formula; system; method; remark; result
amorphous In-Ga-Zn oxide (In:Ga:Zn = 1:1:4); "Ga atom (neighbours O at 1.86, 1.87 and 1.89 Å; nearest metal Zn at 2.90 Å; 1.8 Å from the defect) with the most spin in its sphere at an O vacancy holding one H (charge 0; as H on metal; the missing O was bonded to 1 Ga and 2 Zn; nearest metals Zn at 1.7 Å, Ga at 1.8 Å, Zn at 2.1 Å, Zn at 3.1 Å and Zn at 3.2 Å)"; r2SCAN; "not checked against measurements; a learned potential made the glass; it may ionize in a larger cell; this method's Ga and In couplings were 30 to 70% too small in two measured radicals; the isotropic part lacks core polarization; this form is never the stable one in HSE06"; "isotropic ⁶⁹Ga hyperfine coupling 2702 MHz; principal ⁶⁹Ga hyperfine value (smallest in size) 2630 MHz; principal ⁶⁹Ga hyperfine value (middle in size) 2632 MHz; principal ⁶⁹Ga hyperfine value (largest in size) 2843 MHz"
Mo(PF3)6* → Mo(PF3)5* + PF3* on Si-terminated tetragonal MoSi2(112); -; harmonic transition-state theory on optB88-vdW//rev-vdW-DF2; the same calculation in rev-vdW-DF2 missed its lab check on barriers; log10 of the reaction probability per collision from the gas (300 °C) -9.5